Calculated properties

compound & space group & case & method & remark & result \\
\hline
ordered As$_2$S$_{1.5}$Se$_{1.5}$ & Cm, No. 8 & atomically thin sheet, 1 layer & PBE+D3(BJ) & doubtful & electron affinity 4.2 eV \\
Ta2O5 & Cmmm & N substituting for O (site 3 of 3), 10% N & DFT-PBE & - & lattice constant a 3.858 Å; lattice constant b 13.30 Å; lattice constant c 3.902 Å; mean distance from the doped site to its 2 nearest neighbours 1.949 Å; change in volume per atom 1.129 % \\
Cs1 I3(001) & Pnma, No. 62 & 10.5 Å film & PW91 & doubtful: it includes the strain energy of another functional's geometry & surface energy 0.1 J/m2 \\
SnGeO4 & Cmmm & - & DFT-PBE & - & volume 11 Å³/atom \\
D022-TiGa3 & I4/mmm & (100) surface, 7.5 Å film & DFT-PBEsol & - & surface energy 1.7 J/m2 \\
Li2 Nb1 O6 Ta1 & R3, No. 146 & tungsten substituting for niobium (WNb), 1 in 4 & DFT-PBEsol & - & lattice constant a 5.141 Å; lattice constant c 13.75 Å; mean distance from the doped site to its 6 nearest neighbours 1.940 Å; change in volume per atom -0.154 % \\
ZrCl4 & P2/c & - & GLLB-SC & - & computed band gap 6.0 eV \\
Bi1 K1 Mg1 & - & film, in (100) orientation,, about 7 Å thick (on the ordered crystal's own axes), with In for the outermost K & PBE+rVV10L & - & ionization potential 4.5 eV \\